Simulation summary

We ran r²SCAN+rVV10 on C16H12ClFO2S in P-1 and found that its nearest-neighbour C–H distance is 1.08 Å, its nearest-neighbour C–F distance is 1.35 Å, its nearest-neighbour C–O distance is 1.37 Å, its C–C nearest-neighbor distance is 1.38 Å, its nearest-neighbour O–S distance is 1.49 Å and its nearest-neighbour C–Cl distance is 1.74 Å. We ran DFT-r2SCAN on V5GaAl2 in I4/mmm and found that its magnitude of e²qQ/h at the Al site is 7.00 MHz and its maximum aluminum nuclear quadrupole resonance (NQR) frequency is 2.10 MHz. When SrCaMgZn in P4mm is calculated with DFT-r2SCAN, the magnitude of e²qQ/h at the Ca site is 0.748 MHz, the maximum calcium nuclear quadrupole resonance (NQR) frequency is 0.160 MHz, the main component Vzz of the EFG tensor at Mg is -0.22 ×10²¹ V/m², the EFG asymmetry (Mg) is 0.00, the magnitude of e²qQ/h at the Mg site is 1.04 MHz and the maximum magnesium nuclear quadrupole resonance (NQR) frequency is 0.312 MHz. When Ni2Pt3Ag in P4/mmm is calculated with DFT-r2SCAN, the bulk modulus is 203 GPa. We ran DFT-r2SCAN on MgFeSn2 in Cmcm and found that its C44 is 28.3 GPa, its C55 is 61.9 GPa and its C66 is 32.5 GPa. We ran DFT-r2SCAN on VCrFeAl in F-43m and found that its imaginary dielectric function ε2 (interband only) at 3 eV is 21 and its imaginary dielectric function ε2 (interband only) at 5 eV is 8.0. We ran r²SCAN+rVV10 on C9H13Cl3N2O in P-1 and found that its E_form is -0.24 eV/atom. We ran r²SCAN+U on Ca2CoNb2O8 in C2/c and found that its Bader volume averaged over Ca sites is 11.3 Å3, its Bader volume averaged over Co sites is 9.8 Å3, its Bader volume averaged over Nb sites is 9.6 Å3 and its Bader volume averaged over O sites is 13.4 Å3. We ran DFT-r2SCAN on YbPdIn4 in Cmcm and found that its nearest-neighbour Pd–In distance is 2.69 Å, its In–In nearest-neighbor distance is 3.03 Å and its nearest-neighbour Yb–In distance is 3.19 Å. When C26H22N6 in P-1 is calculated with r²SCAN+rVV10, the atomic volume is 8.9 Å³ per atom. We ran DFT-r2SCAN on Y3Ag3Zn8 in Immm and found that its bare intraband plasma frequency ħω_p is 3.88 eV, its minimum unscreened plasma energy over polarizations is 3.13 eV, its energy of the lowest plasmon mode is 11.95 eV, its LSPR quality factor −ε′/ε″ (λ = 633 nm) is 0.70, its solar absorptance of an opaque sample is 32 % and its daylight transmission at 10 nm thickness is 28 %. We ran DFT-r2SCAN on LaScSi in I4/mmm and found that its bare intraband plasma frequency ħω_p is 2.12 eV, its minimum unscreened plasma energy over polarizations is 1.54 eV, its energy of the lowest plasmon mode is 13.38 eV, its solar absorptance of an opaque sample is 52 %, its daylight transmission at 10 nm thickness is 27 % and its bandwidth of hyperbolic dispersion is 0.00 eV.